DFT results

Calculations on decohesion between adjacent (100) planes in HfO₂ (hafnium oxide) (space group P4₂/nmc) (tetragonal structure, cleavage between layers 1.79 Å apart, with Hf and O in the outermost layer of each surface) with DFT (r2SCAN) yield an unrelaxed separation energy at an opening displacement of 0.15 Å of 0.190 J m-2, an unrelaxed separation energy at an opening displacement of 0.3 Å of 0.622 J m-2, an unrelaxed separation energy at an opening displacement of 0.45 Å of 1.151 J m-2, an unrelaxed separation energy at an opening displacement of 0.6 Å of 1.693 J m-2, an unrelaxed separation energy at an opening displacement of 0.8 Å of 2.362 J m-2 and an unrelaxed separation energy at an opening displacement of 1.05 Å of 3.061 J m-2.